Calculated properties

Task: estimate the DFT (PBE) result for B27 titanium monosilicide ((001) biaxial strain, ε∥ = +3.6%, ε⊥ = 0) (remark: doubtful).
Answer: density of electronic states g(E) within roughly 0.2 eV on either side of the Fermi level 0.340 states/eV per atom

Task: estimate the PBE+D3(BJ) result for WMoN2Br2 (space group P-6m2) (at 10 GPa).
Answer: density of electronic states g(E) within roughly 0.2 eV on either side of the Fermi level 0.612 states/eV per atom

Q: What does DFT (PBEsol) give for HfZr3N4 (space group Cmmm)?
A: The density of electronic states g(E) within roughly 0.2 eV on either side of the Fermi level is 0.322 states/eV per atom.

Task: estimate the DFT (PBE) result for FeB-type hafnium monosilicide (+0.5% (001) biaxial strain).
Answer: density of electronic states g(E) within roughly 0.2 eV on either side of the Fermi level 0.221 states/eV per atom

Q: What does DFT (PBEsol) give for YMoSi (space group P4/nmm)?
A: The density of electronic states g(E) within roughly 0.2 eV on either side of the Fermi level is 0.764 states/eV per atom.

Task: estimate the DFT (PBEsol) result for Ti2CSn MAX phase (+0.75% shear deformation between [11-20] and [1-100]) (remark: doubtful: the k-mesh, or the interpolation on it, may be too coarse).
Answer: density of electronic states g(E) within roughly 0.2 eV on either side of the Fermi level 0.471 states/eV per atom

Q: What does DFT (LDA) give for B2 NiAl (space group Pm-3m) (+0.75% biaxial strain in the (111) plane)?
A: The density of electronic states g(E) within roughly 0.2 eV on either side of the Fermi level is 0.401 states/eV per atom, the mean Fermi speed is 7.162 10⁵ m/s, the E_strain is 1.722 meV atom⁻¹ and the average in-plane stress (tensile positive) is 3.071 GPa.

Q: What does optB88-vdW give for Pt3Zn3Sb2 (space group Pmm2) (remark: doubtful: it relaxed to a cell whose proportions differ from the given one's by over 8%)?
A: The density of electronic states g(E) within roughly 0.2 eV on either side of the Fermi level is 0.368 states/eV per atom.